## Si(CH₃)₃/Mo(110) adsorption system
rev-vdW-DF2 results
Bader charge on the adsorbate (net): -0.33 e
work function shift on adsorption at 1 adsorbate per 1.12 nm²: -0.66 eV
highest unscaled harmonic adsorbate frequency ω_max: 3029 cm⁻¹

## CHCHC(O)CHC/Ru(0001) adsorption system
rev-vdW-DF2 results
Bader charge on the adsorbate (net): -1.27 e
work function shift on adsorption at 1 adsorbate per 1.02 nm²: -0.32 eV
highest unscaled harmonic adsorbate frequency ω_max: 3050 cm⁻¹

## CuOCp adsorbed on Cu(111)
rev-vdW-DF2 results
Bader charge on the adsorbate (net): -0.84 e
work function shift on adsorption at 1 adsorbate per 0.9 nm²: -0.70 eV
highest unscaled harmonic adsorbate frequency ω_max: 3127 cm⁻¹

## ring-C6 adsorbed on Ir(211), ring-C6: a ring of bare carbon atoms
rev-vdW-DF2 results
Bader charge on the adsorbate (net): -1.02 e
work function shift on adsorption at 1 adsorbate per 1.09 nm²: -0.01 eV
highest unscaled harmonic adsorbate frequency ω_max: 1266 cm⁻¹

## SiH3SiH adsorbed on Co/Si-terminated CoSi2(110)
rev-vdW-DF2 results
remark: some starts fell apart, so it may be short-lived
Bader charge on the adsorbate (net): 0.07 e
work function shift on adsorption at 1 adsorbate per 1.21 nm²: -0.04 eV
highest unscaled harmonic adsorbate frequency ω_max: 2078 cm⁻¹

## tricarbonyl(2,3-dimethylbutadiene)ruthenium adsorbed on Co(0001), with a full layer of H in fcc hollows, non-dissociative adsorption, θ = 1.19 nm⁻²
r²SCAN+rVV10 results
Bader charge on the adsorbate (net, positive for electron loss): -0.03 e
change in surface work function due to the adsorbate: -0.03 eV
magnitude of the net Hirshfeld spin moment on the adsorbate: 0.00 μ_B

## phenol adsorbed on amorphous SiO2 with 4.1 OH per nm², non-dissociative adsorption, θ = 0.69 nm⁻²
r²SCAN+rVV10 results
remark: one small patch, and a learned potential made the glass; the surface is metastable, as it has a lower form
Bader charge on the adsorbate (net, positive for electron loss): 0.04 e
E_vac(after adsorption) − E_vac(before adsorption): 0.12 eV

## Zn(C2H5) adsorbed on Rh(111)
rev-vdW-DF2 results
Bader charge on the adsorbate (net): 0.30 e
work function shift on adsorption at 1 adsorbate per 1.01 nm²: -0.30 eV
highest unscaled harmonic adsorbate frequency ω_max: 3008 cm⁻¹

## Hf(OMe)4 adsorbed on β-Si3N4(0001) with 6.0 F and 6.0 NH per nm², non-dissociative adsorption, θ = 0.67 nm⁻²
r²SCAN+rVV10 results
remark: at best metastable, as a reacted form is lower in r2SCAN+rVV10
Bader charge on the adsorbate (net, positive for electron loss): 0.04 e
E_vac(after adsorption) − E_vac(before adsorption): -0.49 eV

## BF3 adsorbed on bare monoclinic ZrO2(-111), coverage 0.75 per nm², intact
r²SCAN+rVV10 results
Bader charge on the adsorbate (net, positive for electron loss): -0.03 e
E_vac(after adsorption) − E_vac(before adsorption): 0.59 eV

## SbCl₃ adsorbate on a hydroxylated α-Al₂O₃(0001) surface with a bridging OH coverage of 15.3 per nm², non-dissociative adsorption, θ = 0.73 nm⁻²
r²SCAN+rVV10 results
Bader charge on the adsorbate (net, positive for electron loss): -0.02 e
E_vac(after adsorption) − E_vac(before adsorption): 1.24 eV

## benzene adsorbed on bare NiSi(010), in the setting Pnma, whose b is the shortest axis, non-dissociative adsorption, θ = 0.89 nm⁻²
r²SCAN+rVV10 results
remark: the thin slab distorts; the surface is metastable, as it has a lower form
Bader charge on the adsorbate (net, positive for electron loss): -1.30 e
change in surface work function due to the adsorbate: -0.92 eV

## Br₂ on fluorinated monoclinic HfO₂(1̄11) with 18.3 F/nm², non-dissociative adsorption, θ = 0.76 nm⁻²
r²SCAN+rVV10 results
remark: the surface is metastable, as it has a lower form
Bader charge on the adsorbate (net, positive for electron loss): 0.05 e
E_vac(after adsorption) − E_vac(before adsorption): -0.20 eV

## N₂H₄ on the fully Si–CH₃ terminated Si(111) surface, non-dissociative adsorption, θ = 0.87 nm⁻²
r²SCAN+rVV10 results
Bader charge on the adsorbate (net, positive for electron loss): 0.00 e
E_vac(after adsorption) − E_vac(before adsorption): -0.08 eV

## BBr₂/W(110) adsorption system
rev-vdW-DF2 results
remark: some starts fell apart, so it may be short-lived
Bader charge on the adsorbate (net): -0.85 e
work function shift on adsorption at 1 adsorbate per 1.14 nm²: -0.27 eV
highest unscaled harmonic adsorbate frequency ω_max: 567 cm⁻¹

## Al(N(CH3)2)Cp adsorbed on Al-terminated Al3Ta(110)
rev-vdW-DF2 results
Bader charge on the adsorbate (net): -0.45 e
work function shift on adsorption at 1 adsorbate per 1.4 nm²: -0.68 eV
highest unscaled harmonic adsorbate frequency ω_max: 3140 cm⁻¹

## CH₃N(CH₂)CHC(CH₂)O adsorbate on Ni-terminated δ-Ni₂Si(100) (lattice axes b < a < c)
rev-vdW-DF2 results
Bader charge on the adsorbate (net): -0.80 e
work function shift on adsorption at 1 adsorbate per 1.05 nm²: -0.87 eV
highest unscaled harmonic adsorbate frequency ω_max: 3097 cm⁻¹

## HfCl₄ on TiN(111) with surface NH groups at full coverage in the next nitrogen lattice positions, non-dissociative adsorption, θ = 1.08 nm⁻²
r²SCAN+rVV10 results
remark: an idealized termination
Bader charge on the adsorbate (net, positive for electron loss): -0.19 e
change in surface work function due to the adsorbate: 3.31 eV

## SiFI adsorbed on Si-terminated ZrSi2(021) (axes c < a < b)
rev-vdW-DF2 results
Bader charge on the adsorbate (net): -0.22 e
work function shift on adsorption at 1 adsorbate per 0.92 nm²: 0.15 eV
highest unscaled harmonic adsorbate frequency ω_max: 795 cm⁻¹

## HBr(ads) on freestanding ML-WS₂, non-dissociative adsorption, θ = 0.72 nm⁻²
r²SCAN+rVV10 results
Bader charge on the adsorbate (net, positive for electron loss): -0.02 e
E_vac(after adsorption) − E_vac(before adsorption): 0.22 eV

## AlCl₃/InAs(110) adsorption system with a bare substrate, non-dissociative adsorption, θ = 0.64 nm⁻²
r²SCAN+rVV10 results
Bader charge on the adsorbate (net, positive for electron loss): -0.05 e
E_vac(after adsorption) − E_vac(before adsorption): 0.51 eV

## TaF₂* on the N-terminated ε-TaN(101̄1) surface
rev-vdW-DF2 results
Bader charge on the adsorbate (net): 0.38 e
work function shift on adsorption at 1 adsorbate per 1.12 nm²: 0.50 eV
highest unscaled harmonic adsorbate frequency ω_max: 622 cm⁻¹